Computed values

Formula; Space group; Theory; States at the Fermi level [per eV per atom]
Rh₃Sr₂As₂; C2/m, no. 12; r²SCAN; 0.47
Ag₃Pd₁₂Sb; P4/mmm, no. 123; r²SCAN; 0.97
Ga₂ZnRu₂; P4/mbm, no. 127; r²SCAN; 0.11
Ag₅La₄Ba; P4/mmm, no. 123; r²SCAN; 0.80